Calculations on W5Si3-type Cr5Si3 with r²SCAN with spin–orbit coupling yield a magnetocrystalline anisotropy constant of 0.074 MJ/m³ and a magnetic anisotropy ΔE of 0.011 meV per magnetic atom.
Calculations on Ni2Mn3O8 in Pmn21 with r²SCAN yield a Curie temperature of 206 K, a mean-field transition temperature TMF of 316 K, a quadratic spin-wave dispersion coefficient of 190 meV Å² and an exchange stiffness constant Aex of 2.9 pJ/m.
Calculations on Ir-193 Moessbauer spectrometry of In2Ir2Ba in I4/mmm with r²SCAN yield an iridium quadrupole splitting Δ of 0.84 mm/s, a main component Vzz of the EFG tensor at Ir of 5.48 ×10²¹ V/m² and a η of the EFG at Ir of 0.00.
With r²SCAN+rVV10 with HSE06 band edges, we obtain for the Pm(V) defect in V2O9Se2 in P2_1/c (crystallographic site 4e at (0.39, 0.13, 0.63), synthesis conditions most favoring the defect) (remark: further charges may be stable) a formation energy for EF in the middle of the band gap of 3.43 eV.
Calculations on Ti3TaC4 in Cmmm with r²SCAN yield a root-mean-square displacement of Ti along one axis at 0 K of 0.036 Å, a root-mean-square displacement of Ta along one axis at 0 K of 0.025 Å and a root-mean-square displacement of C along one axis at 0 K of 0.049 Å.
With r²SCAN, we obtain for VCN2F in Cmcm a mean-field transition temperature TMF of 411 K and a Curie-Weiss temperature θCW of -217 K.
Calculations on CuB2F8 in C2/m with r²SCAN+rVV10 yield a root-mean-square displacement of Cu along one axis at 0 K of 0.053 Å, a root-mean-square displacement of B along one axis at 0 K of 0.062 Å and a root-mean-square displacement of F along one axis at 0 K of 0.071 Å.
Calculations on AuLaSrS3 in Cmcm with r²SCAN yield a main component Vzz of the EFG tensor at Au of 11.4 ×10²¹ V/m², a η of the EFG at Au of 0.99, an abs(CQ) for Au of 151 MHz and a frequency of the uppermost Au NQR line of 87.3 MHz.
Calculations on PdAu2F6 in P-1 with r²SCAN+rVV10 yield a main component Vzz of the EFG tensor at Au of -19.1 ×10²¹ V/m², a η of the EFG at Au of 0.46, an abs(CQ) for Au of 253 MHz and a frequency of the uppermost Au NQR line of 131 MHz.
Calculations on CaH4C4O6 in C222_1 (at 300 kelvin) with r²SCAN yield a lattice thermal conductivity (κl) along [100] of 2.4 W/(m K), a κL along b of 2.1 W/(m K) and a lattice thermal conductivity along the c axis of 1.8 W/(m K).
With r²SCAN with HSE06 band edges, we obtain for the La(Ba) defect in Ba7ZrB6O18 in R-3 (Wyck. 3a, frac. coords. 0 0 0, most defect-favoring growth limit) (remark: further charges may be stable) a formation energy for EF in the middle of the band gap of -0.77 eV.
With r²SCAN, we obtain for Zr2FeAu in P4/mmm a mean spins by Hirshfeld partitioning (Fe) of 1.92 μB.